DFT (PBEsol) predicts that ordered Si0.5Ge0.5O2 (Cmmm) (-2.25% biaxial strain in the (001) plane) has an εs of 11.2.